Relaxed structures from a DFT study of these cases:
- hydridodimethylaluminium adsorbed on a full inhibitor layer of butanethiol (bound by BuSH → C4H9S* + ½ H2; 6.1 per nm²) on bare Cu(111)
- the reaction [C4H9S]* + AlHMe2 → Me* + [C4H9S]AlHMe (AlHMe2 = hydridodimethylaluminium) at a full inhibitor layer of butanethiol (bound by BuSH → C4H9S* + ½ H2; 6.1 per nm²) on bare Cu(111)
- the reaction AlHMe2 → AlHMe* + Me* (AlHMe2 = hydridodimethylaluminium) at a full inhibitor layer of butanethiol (bound by BuSH → C4H9S* + ½ H2; 6.1 per nm²) on bare Cu(111)
- the reaction AlHMe2 → AlMe2* + H* (AlHMe2 = hydridodimethylaluminium) at a full inhibitor layer of butanethiol (bound by BuSH → C4H9S* + ½ H2; 6.1 per nm²) on bare Cu(111)
- hydridodimethylaluminium adsorbed on a full inhibitor layer of butanethiol (bound by BuSH → C4H9S* + ½ H2; 6.1 per nm²), less one molecule per cell, on bare Cu(111)
- the reaction AlHMe2 → AlMe2* + H* (AlHMe2 = hydridodimethylaluminium) at a full inhibitor layer of butanethiol (bound by BuSH → C4H9S* + ½ H2; 6.1 per nm²), less one molecule per cell, on bare Cu(111)

They can include metastable forms and reference structures, such as a clean host or a free molecule. Learned potentials proposed many of the starting structures, and made any amorphous part.

A slab (AlC38Cu108H88S9), relaxed in r2SCAN+rVV10 with the first 54 atoms held:
244
Lattice="13.0813 0 0 -6.5407 11.3288 0 0 0 30" pbc="T T F"
Cu 2.907 0 6
Cu 7.267 0 6
Cu 11.628 0 6
Cu 0.727 1.259 6
Cu 5.087 1.259 6
Cu 9.448 1.259 6
Cu -1.454 2.518 6
Cu 2.907 2.518 6
Cu 7.267 2.518 6
Cu 0.727 3.776 6
Cu 5.087 3.776 6
Cu 9.448 3.776 6
Cu -1.454 5.035 6
Cu 2.907 5.035 6
Cu 7.267 5.035 6
Cu -3.634 6.294 6
Cu 0.727 6.294 6
Cu 5.087 6.294 6
Cu -1.454 7.553 6
Cu 2.907 7.553 6
Cu 7.267 7.553 6
Cu -3.634 8.811 6
Cu 0.727 8.811 6
Cu 5.087 8.811 6
Cu -5.814 10.07 6
Cu -1.453 10.07 6
Cu 2.907 10.07 6
Cu 1.454 0 8.056
Cu 5.814 0 8.056
Cu 10.174 0 8.056
Cu -0.727 1.259 8.056
Cu 3.634 1.259 8.056
Cu 7.994 1.259 8.056
Cu 1.454 2.518 8.056
Cu 5.814 2.518 8.056
Cu 10.174 2.518 8.056
Cu -0.727 3.776 8.056
Cu 3.634 3.776 8.056
Cu 7.994 3.776 8.056
Cu -2.907 5.035 8.056
Cu 1.454 5.035 8.056
Cu 5.814 5.035 8.056
Cu -0.727 6.294 8.056
Cu 3.634 6.294 8.056
Cu 7.994 6.294 8.056
Cu -2.907 7.553 8.056
Cu 1.454 7.553 8.056
Cu 5.814 7.553 8.056
Cu -5.087 8.811 8.056
Cu -0.727 8.811 8.056
Cu 3.634 8.811 8.056
Cu -2.907 10.07 8.056
Cu 1.454 10.07 8.056
Cu 5.814 10.07 8.056
Cu 0.007 2.467 10.045
Cu 10.884 3.763 10.043
Cu 2.182 1.242 10.125
Cu 10.889 1.234 10.111
Cu 6.54 1.25 10.108
Cu 4.362 2.519 10.113
Cu 8.715 2.518 10.075
Cu 2.191 3.751 10.142
Cu 6.516 3.777 10.132
Cu 0.006 5.028 10.058
Cu 8.679 5.017 10.089
Cu -2.203 6.276 10.095
Cu 2.182 6.292 10.132
Cu 6.514 6.285 10.126
Cu -0.007 7.543 10.087
Cu 4.355 7.528 10.118
Cu 8.71 7.527 10.095
Cu -2.204 8.815 10.128
Cu 2.168 8.798 10.127
Cu 6.528 8.799 10.132
Cu -4.372 10.047 10.091
Cu -0.013 10.062 10.114
Cu 4.367 10.068 10.097
Cu -2.172 11.3 10.104
Cu 2.168 11.313 10.075
Cu 6.546 11.299 10.123
Cu 4.322 5.028 10.155
Cu 5.149 1.24 12.103
Cu 9.452 1.279 12.121
Cu 11.604 2.532 12.05
Cu 7.274 2.593 12.12
Cu 0.701 3.689 12.058
Cu 9.502 3.762 12.095
Cu -1.443 5.027 12.08
Cu 9.443 6.246 12.146
Cu 0.67 6.342 12.114
Cu -1.516 7.491 12.098
Cu 7.248 7.516 12.143
Cu 2.921 10.143 12.093
Cu -3.629 11.229 12.093
Cu 0.74 11.262 12.133
Cu 11.639 0.029 12.188
Cu 0.785 1.216 12.175
Cu 2.915 2.504 12.227
Cu 5.084 3.758 12.209
Cu 2.825 5.018 12.248
Cu 7.234 5.071 12.211
Cu 5.071 6.311 12.216
Cu 2.9 7.53 12.182
Cu -3.645 8.753 12.175
Cu 0.744 8.802 12.159
Cu 5.101 8.828 12.153
Cu -1.456 10.048 12.236
Cu -5.815 10.084 12.181
H -0.704 3.729 13.031
S 3.826 1.117 13.891
S 7.93 1.274 13.851
S 8.774 4.876 13.934
S 3.624 8.862 13.907
S 1.293 5.385 14.034
S -0.584 8.847 13.997
S -5.088 8.879 13.98
S -0.54 1.064 14.09
S 4.838 5.026 14.082
Al 0.265 3.292 14.73
H -2.704 6.342 14.999
H 9.872 1.879 15.14
H 8.715 6.899 15.136
H 5.766 1.661 15.19
H 10.843 3.553 15.234
C 9.362 6.034 15.249
H 1.263 9.789 15.218
H 1.816 7.305 15.335
H 5.594 8.585 15.284
H -0.166 10.826 15.293
H 9.35 0.217 15.448
C 9.007 1.251 15.353
C 4.699 1.711 15.414
H -1.375 5.063 15.431
H 6.561 6.037 15.439
H 4.457 7.253 15.421
C 4.54 8.337 15.423
H -3.106 8.756 15.359
C 0.183 9.799 15.391
H -3.809 10.368 15.366
H 4.417 2.759 15.48
H 6.654 4.271 15.485
C 5.974 5.121 15.548
C -4.043 9.307 15.461
H 6.044 10.441 15.46
C 12.944 0.124 15.619
C -1.32 3.993 15.619
C 1.87 6.237 15.557
H 0.949 0.098 15.679
H 2.113 1.773 15.66
H 2.916 5.949 15.656
C 1.72 2.744 15.937
H 2.55 3.453 15.889
H 7.908 2.751 16.424
C 8.239 1.718 16.577
H 9.484 4.352 16.592
C 9.249 5.416 16.635
H 3.967 10.059 16.562
H 3.263 0.688 16.651
C 4.323 0.941 16.671
H 7.335 1.115 16.685
H -0.739 1.879 16.698
H -1.295 3.858 16.706
H 0.062 6.262 16.725
H 2.87 8.708 16.712
C 3.932 8.97 16.66
C -0.183 9.188 16.731
H -1.684 11.318 16.708
C 12.331 0.799 16.837
H 0.933 4.761 16.804
C 5.173 5.112 16.84
C 1.068 5.84 16.782
H 8.127 7.895 16.812
H 0.185 8.163 16.774
C -4.768 8.972 16.756
H -1.272 9.118 16.812
H 7.33 9.441 16.758
H 11.278 0.528 16.911
H 4.536 4.226 16.865
H 4.492 5.962 16.854
H 1.384 2.691 16.979
H 8.214 5.491 16.967
H -1.891 6.006 17.343
C -2.929 6.068 17.676
H 9.955 2.256 17.755
H -3.158 7.13 17.758
H 1.457 10.06 17.828
H 9.442 0.592 17.948
C 9.07 1.618 17.852
C 4.584 1.767 17.928
H 5.62 2.125 17.931
H 3.952 2.656 17.869
H 5.698 8.745 17.869
H -2.962 9.112 17.93
C 0.369 9.974 17.919
H -0.012 10.997 17.886
H 1.035 0.683 18.013
C 4.624 8.555 17.954
C -4.006 9.428 17.999
H -3.98 10.517 18.019
C -0.035 0.495 18.147
H 6.765 4.344 18.057
C 6.032 5.154 18.101
H 2.746 5.813 18.113
H 6.607 6.088 18.117
C 1.739 6.239 18.09
H 1.866 7.325 18.142
H 4.524 7.477 18.088
H 6.407 10.767 18.402
H 10.335 4.356 18.995
C -3.07 5.4 19.038
C 8.305 1.982 19.116
H -0.434 2.418 19.063
H 7.946 3.012 19.084
H 4.141 10.348 19.083
C 4.276 1.043 19.231
C 4.065 9.262 19.181
H 4.81 0.094 19.309
H 3.208 0.827 19.318
H 7.439 1.33 19.259
C -0.555 1.355 19.293
H 0.904 4.643 19.288
C 0.954 5.735 19.294
H -0.073 6.109 19.281
H 8.465 7.812 19.317
C -4.608 8.904 19.296
H 3.01 9.019 19.332
C 0.007 9.35 19.26
H 4.63 4.129 19.41
C 5.232 5.04 19.393
H 8.971 5.405 19.376
H 0.455 8.363 19.378
H -1.076 9.227 19.359
H 7.442 9.241 19.425
H 11.463 1.182 19.474
H 4.552 5.885 19.525
H -2.472 5.905 19.801
H 8.94 1.887 20
H 4.557 1.654 20.093
H 4.604 8.973 20.086
H 0.347 9.972 20.092
H -0.02 1.149 20.222
H 1.413 6.043 20.236
H -4.039 9.25 20.163
H 5.895 5.017 20.261

A slab (AlC38Cu108H88S9), relaxed in r2SCAN+rVV10 with the first 54 atoms held:
244
Lattice="13.0813 0 0 -6.5407 11.3288 0 0 0 30" pbc="T T F"
Cu 2.907 0 6
Cu 7.267 0 6
Cu 11.628 0 6
Cu 0.727 1.259 6
Cu 5.087 1.259 6
Cu 9.448 1.259 6
Cu -1.454 2.518 6
Cu 2.907 2.518 6
Cu 7.267 2.518 6
Cu 0.727 3.776 6
Cu 5.087 3.776 6
Cu 9.448 3.776 6
Cu -1.454 5.035 6
Cu 2.907 5.035 6
Cu 7.267 5.035 6
Cu -3.634 6.294 6
Cu 0.727 6.294 6
Cu 5.087 6.294 6
Cu -1.454 7.553 6
Cu 2.907 7.553 6
Cu 7.267 7.553 6
Cu -3.634 8.811 6
Cu 0.727 8.811 6
Cu 5.087 8.811 6
Cu -5.814 10.07 6
Cu -1.453 10.07 6
Cu 2.907 10.07 6
Cu 1.454 0 8.056
Cu 5.814 0 8.056
Cu 10.174 0 8.056
Cu -0.727 1.259 8.056
Cu 3.634 1.259 8.056
Cu 7.994 1.259 8.056
Cu 1.454 2.518 8.056
Cu 5.814 2.518 8.056
Cu 10.174 2.518 8.056
Cu -0.727 3.776 8.056
Cu 3.634 3.776 8.056
Cu 7.994 3.776 8.056
Cu -2.907 5.035 8.056
Cu 1.454 5.035 8.056
Cu 5.814 5.035 8.056
Cu -0.727 6.294 8.056
Cu 3.634 6.294 8.056
Cu 7.994 6.294 8.056
Cu -2.907 7.553 8.056
Cu 1.454 7.553 8.056
Cu 5.814 7.553 8.056
Cu -5.087 8.811 8.056
Cu -0.727 8.811 8.056
Cu 3.634 8.811 8.056
Cu -2.907 10.07 8.056
Cu 1.454 10.07 8.056
Cu 5.814 10.07 8.056
Cu 2.16 1.242 10.101
Cu 6.538 1.249 10.127
Cu 10.896 1.248 10.144
Cu -0.012 2.514 10.083
Cu 4.363 2.512 10.095
Cu 8.715 2.507 10.069
Cu 2.172 3.754 10.057
Cu 6.545 3.759 10.1
Cu 10.893 3.756 10.08
Cu 0.009 5.033 10.109
Cu 4.358 5.027 10.103
Cu 8.689 5.037 10.138
Cu -2.187 6.271 10.123
Cu 2.168 6.282 10.138
Cu 6.537 6.291 10.103
Cu 0.001 7.526 10.119
Cu 4.353 7.534 10.092
Cu 8.722 7.543 10.099
Cu -2.188 8.798 10.127
Cu 2.166 8.799 10.132
Cu 6.53 8.796 10.141
Cu -4.358 10.061 10.116
Cu 0 10.066 10.106
Cu 4.359 10.067 10.093
Cu -2.186 11.311 10.1
Cu 2.179 11.312 10.097
Cu 6.539 11.297 10.098
Cu 2.861 0.027 12.149
Cu 0.699 1.253 12.116
Cu 5.12 1.274 12.135
Cu 9.456 1.291 12.146
Cu 2.904 2.503 12.105
Cu 7.306 2.58 12.147
Cu 5.12 3.712 12.126
Cu 0.772 3.764 12.113
Cu 9.44 3.798 12.097
Cu -1.435 5.012 12.133
Cu 2.916 4.964 12.109
Cu 5.084 6.327 12.135
Cu -1.476 7.453 12.146
Cu 7.283 7.48 12.146
Cu 5.086 8.796 12.143
Cu -1.477 10.127 12.132
Cu 2.906 10.118 12.132
Cu -1.473 2.566 12.163
Cu 7.257 5.036 12.21
Cu 9.455 6.253 12.19
Cu 2.897 7.454 12.159
Cu -3.619 8.797 12.169
Cu 0.732 8.801 12.159
Cu -5.813 10.097 12.172
Cu 0.751 11.29 12.154
Cu 5.073 11.272 12.159
Cu 0.75 6.282 12.265
H -0.943 3.996 13.299
C 2.23 3.664 13.732
S 12.44 1.05 13.937
S 7.951 1.329 13.928
S 5.571 5.03 13.937
S 3.545 8.796 13.874
S 7.962 8.775 13.922
S -0.794 8.913 13.856
S 4.162 0.627 14.04
H 2.645 2.725 14.115
H 1.238 3.734 14.185
H 2.833 4.476 14.155
Al -0.923 4.996 14.783
S 0.782 6.513 14.805
S -3.083 5.504 15.021
H -5.595 10.99 15.085
H 9.814 0.547 15.23
H 9.759 2.321 15.183
H 5.441 9.421 15.218
H -0.176 10.745 15.231
C 9.161 1.417 15.329
H 4.06 2.717 15.327
H 5.076 7.695 15.342
H 1.056 9.458 15.281
C 0.465 0.6 15.351
H 1.24 1.368 15.386
H 5.629 1.912 15.409
H 7.283 4.179 15.395
C 6.638 5.06 15.444
H 7.273 5.946 15.36
H -3.321 8.183 15.378
C 4.637 8.696 15.36
C -4.078 8.964 15.444
C -0.014 9.671 15.351
H -3.583 9.935 15.351
C 4.547 1.749 15.458
H 0.405 3.051 15.903
H 2.881 6.17 15.891
H 1.91 4.708 16.02
C 1.875 5.793 16.101
C -0.444 3.68 16.157
H -1.31 3.033 16.289
H 11.92 1.228 16.604
C 8.414 1.428 16.649
H -0.508 8.042 16.635
H 2.915 8.342 16.579
C 3.819 8.956 16.612
C -0.617 9.129 16.63
H 3.473 9.996 16.605
C 12.755 0.531 16.651
H 7.718 0.585 16.676
H 3.06 0.868 16.73
H 7.799 2.335 16.71
H 5.078 4.246 16.679
C 5.781 5.082 16.7
H 5.17 5.991 16.704
H 7.628 7.902 16.72
C -4.929 8.865 16.7
H -1.689 9.339 16.651
H 7.364 9.618 16.666
H 4.633 0.111 16.834
C 4.133 1.08 16.757
C -3.066 6.046 16.79
H 5.759 10.872 16.753
H 9.088 6.6 16.915
H -2.249 6.762 16.914
H -0.219 4.136 17.123
C 1.403 6.188 17.494
H 0.322 6.027 17.57
H 1.019 1.81 17.726
H 9.26 4.277 17.743
H 1.552 7.26 17.657
H 9.965 0.46 17.781
H 10.032 2.204 17.839
H -2.078 4.391 17.76
H 1.133 9.6 17.796
C 0.506 0.855 17.887
C 9.341 1.356 17.858
H 3.904 2.862 17.935
C 10.092 4.976 17.863
H 7.376 5.821 17.933
H 4.91 7.624 17.897
C 4.583 8.668 17.902
H 5.502 9.26 17.93
C 0.045 9.71 17.877
H -0.143 10.788 17.92
H 1.291 0.106 18.013
C 4.457 1.918 17.989
H 5.521 2.183 17.976
H 7.202 4.083 17.95
C 6.633 5.018 17.964
H -3.31 8.323 18.018
C -4.125 9.048 17.987
H -3.644 10.032 17.976
H 2.009 4.319 18.355
C 2.104 5.388 18.586
H 3.175 5.61 18.568
H 12.028 1.769 19.076
C -0.338 0.947 19.151
C 8.582 1.337 19.178
H -0.254 7.984 19.155
H 2.859 8.331 19.176
C -4.975 8.901 19.242
C 3.763 8.943 19.155
C -0.446 9.059 19.163
H 3.451 9.99 19.204
H 12.171 0.03 19.319
H 7.942 0.455 19.25
H 3.059 0.959 19.346
C 4.123 1.205 19.293
H 7.939 2.216 19.277
H 5.112 4.309 19.346
C 5.854 5.105 19.27
C -3.02 5.596 19.258
H -2.195 6.314 19.346
H 7.585 7.939 19.253
H -1.523 9.198 19.289
H 7.346 9.682 19.308
H 4.683 0.272 19.385
H 5.329 6.059 19.362
H 9.142 6.178 19.388
H 0.281 1.119 20.035
H 9.264 1.326 20.031
H 0.473 5.39 20.011
C 1.533 5.657 19.972
H 0.049 9.48 20.042
H 6.526 5.017 20.127
H 4.335 8.724 20.06
H -4.362 8.958 20.145
H 4.365 1.823 20.16
H 1.614 6.713 20.239
H 9.32 3.866 20.332
H -2.004 3.958 20.254
C 10.167 4.555 20.363
H 2.051 5.079 20.74
H -2.895 5.017 21.352

A slab (AlC38Cu108H88S9), relaxed in r2SCAN+rVV10 with the first 54 atoms held:
244
Lattice="13.0813 0 0 -6.5407 11.3288 0 0 0 30" pbc="T T F"
Cu 2.907 0 6
Cu 7.267 0 6
Cu 11.628 0 6
Cu 0.727 1.259 6
Cu 5.087 1.259 6
Cu 9.448 1.259 6
Cu -1.454 2.518 6
Cu 2.907 2.518 6
Cu 7.267 2.518 6
Cu 0.727 3.776 6
Cu 5.087 3.776 6
Cu 9.448 3.776 6
Cu -1.454 5.035 6
Cu 2.907 5.035 6
Cu 7.267 5.035 6
Cu -3.634 6.294 6
Cu 0.727 6.294 6
Cu 5.087 6.294 6
Cu -1.454 7.553 6
Cu 2.907 7.553 6
Cu 7.267 7.553 6
Cu -3.634 8.811 6
Cu 0.727 8.811 6
Cu 5.087 8.811 6
Cu -5.814 10.07 6
Cu -1.453 10.07 6
Cu 2.907 10.07 6
Cu 1.454 0 8.056
Cu 5.814 0 8.056
Cu 10.174 0 8.056
Cu -0.727 1.259 8.056
Cu 3.634 1.259 8.056
Cu 7.994 1.259 8.056
Cu 1.454 2.518 8.056
Cu 5.814 2.518 8.056
Cu 10.174 2.518 8.056
Cu -0.727 3.776 8.056
Cu 3.634 3.776 8.056
Cu 7.994 3.776 8.056
Cu -2.907 5.035 8.056
Cu 1.454 5.035 8.056
Cu 5.814 5.035 8.056
Cu -0.727 6.294 8.056
Cu 3.634 6.294 8.056
Cu 7.994 6.294 8.056
Cu -2.907 7.553 8.056
Cu 1.454 7.553 8.056
Cu 5.814 7.553 8.056
Cu -5.087 8.811 8.056
Cu -0.727 8.811 8.056
Cu 3.634 8.811 8.056
Cu -2.907 10.07 8.056
Cu 1.454 10.07 8.056
Cu 5.814 10.07 8.056
Cu 2.158 1.245 10.105
Cu 6.542 1.25 10.118
Cu 10.896 1.244 10.133
Cu -0.012 2.512 10.081
Cu 4.362 2.521 10.104
Cu 8.722 2.51 10.067
Cu 2.179 3.751 10.055
Cu 6.537 3.755 10.094
Cu 10.904 3.764 10.098
Cu 4.35 5.028 10.103
Cu 8.696 5.029 10.107
Cu -2.178 6.269 10.124
Cu 2.159 6.278 10.145
Cu 6.531 6.296 10.093
Cu 0.005 7.524 10.125
Cu 4.351 7.528 10.098
Cu 8.72 7.55 10.08
Cu -2.185 8.798 10.128
Cu 2.167 8.796 10.129
Cu 6.529 8.797 10.135
Cu -4.357 10.061 10.11
Cu -0.001 10.062 10.106
Cu 4.362 10.067 10.094
Cu -2.185 11.313 10.099
Cu 2.181 11.314 10.09
Cu 6.541 11.3 10.104
Cu -0.014 5.032 10.159
Cu 2.853 0.016 12.134
Cu 0.692 1.248 12.133
Cu 5.133 1.29 12.119
Cu 9.46 1.296 12.134
Cu 2.912 2.493 12.131
Cu -1.467 2.571 12.145
Cu 7.31 2.594 12.139
Cu 0.765 3.747 12.09
Cu 9.444 3.812 12.1
Cu 2.904 4.952 12.109
Cu 7.275 5.041 12.15
Cu 9.442 6.267 12.119
Cu -1.479 7.459 12.149
Cu 7.28 7.477 12.136
Cu 5.09 8.788 12.139
Cu -1.48 10.133 12.141
Cu 2.905 10.126 12.117
Cu 0.748 11.283 12.138
Cu 5.136 3.742 12.151
Cu -1.462 5.014 12.248
Cu 5.099 6.306 12.151
Cu 2.892 7.438 12.164
Cu -3.618 8.792 12.164
Cu 0.738 8.792 12.159
Cu -5.813 10.086 12.167
Cu 5.074 11.27 12.166
Cu 0.735 6.262 12.312
C 2.126 3.631 13.724
H -1.607 4.294 13.683
S 3.546 8.797 13.845
S 12.39 1.086 13.94
S 7.941 1.327 13.892
S 7.958 8.769 13.915
S -0.776 8.917 13.856
S 4.133 0.695 14.006
S 5.351 5.043 13.994
H 1.106 3.755 14.11
H 2.723 4.443 14.149
H 2.49 2.698 14.168
S 0.758 6.473 14.857
H 7.338 4.202 15.091
Al -1.037 5.054 15.134
H 7.321 5.97 15.057
H -5.726 10.919 15.055
H 9.788 0.618 15.247
H 9.706 2.387 15.16
C 6.711 5.084 15.244
H 1.07 9.558 15.244
H -0.221 10.783 15.214
C 9.118 1.478 15.311
H 4.095 2.788 15.284
H -3.24 8.3 15.322
H 5.442 9.222 15.266
C -0.007 9.719 15.337
H -3.648 10.037 15.314
C 0.369 0.535 15.356
H 1.171 1.273 15.431
C 4.541 1.803 15.43
H 5.629 1.923 15.387
H 4.867 7.554 15.384
C 4.552 8.601 15.378
C -4.052 9.024 15.405
H 2.93 6.118 15.786
H 0.437 3.037 15.939
H 1.956 4.665 15.978
S -2.988 5.734 15.984
C 1.94 5.75 16.072
C -0.381 3.642 16.321
H -1.222 2.981 16.528
H 2.737 8.499 16.507
H 11.793 1.108 16.6
C 8.342 1.509 16.612
H 7.698 2.395 16.627
C 6.073 5.103 16.625
C 3.721 8.97 16.593
C -0.56 9.16 16.63
H -1.643 9.295 16.648
H 3.538 10.051 16.59
C 12.649 0.437 16.65
H 7.678 0.642 16.657
H 3.004 1.051 16.726
C 4.094 1.158 16.728
H 5.395 4.249 16.717
H 5.447 5.997 16.716
H 7.925 7.765 16.735
H -0.377 8.083 16.654
C -4.846 8.815 16.68
H 7.315 9.405 16.656
H 5.69 10.761 16.749
H 4.499 0.142 16.783
H -0.054 4.054 17.279
C 1.609 6.116 17.514
H 0.866 1.75 17.74
H 9.947 2.364 17.75
H 7.709 4.187 17.666
H 7.765 5.923 17.661
H 0.536 5.985 17.692
C -2.566 6.079 17.741
H 1.817 7.172 17.704
H 9.889 0.616 17.797
C 9.262 1.513 17.826
C 7.083 5.077 17.765
H -1.625 6.634 17.781
H 1.155 9.822 17.754
C 0.389 0.777 17.891
H 4.107 2.954 17.909
H 4.438 7.46 17.94
H -3.106 8.641 17.929
C 4.376 8.553 17.908
H 5.412 8.91 17.934
C -4.048 9.187 17.927
C 0.064 9.815 17.861
H -3.769 10.244 17.88
H -0.238 10.867 17.907
H 1.196 0.052 18.005
C 4.525 1.944 17.962
H 5.615 2.062 17.953
H -3.341 6.767 18.081
H 2.155 4.188 18.273
H 3.458 5.358 18.324
H -1.752 4.2 18.441
C 2.382 5.238 18.495
H 9.601 4.373 18.677
C -2.531 4.914 18.716
H 11.872 1.605 19.096
C 6.428 5.109 19.139
C 3.629 9.058 19.135
H 3.549 10.148 19.131
C -0.449 0.823 19.161
C 8.514 1.565 19.151
H 7.913 2.475 19.233
H 0.017 8.08 19.163
H 2.612 8.661 19.171
C -4.806 8.903 19.217
C -0.316 9.121 19.163
H 7.838 0.713 19.254
H 3 1.195 19.311
C 4.088 1.282 19.263
H 5.749 4.263 19.277
H 5.847 6.025 19.279
H 8.011 7.844 19.292
H -1.399 9.118 19.311
H 7.345 9.475 19.264
H 5.576 11.203 19.333
H 4.504 0.274 19.351
H 7.176 5.068 19.936
H 0.169 1.027 20.038
H 9.206 1.546 19.996
C 2.047 5.531 19.95
H 0.136 9.616 20.026
H 4.417 1.855 20.133
C -2.29 5.41 20.14
H 0.983 5.368 20.143
H 4.134 8.763 20.058
H -4.212 9.163 20.096
H -1.363 5.995 20.167
H 2.275 6.567 20.211
H -3.091 6.104 20.421
H 2.611 4.886 20.627
H -1.401 3.583 20.896
C -2.212 4.272 21.148
H 9.941 3.697 21.158
H -2.035 4.64 22.16
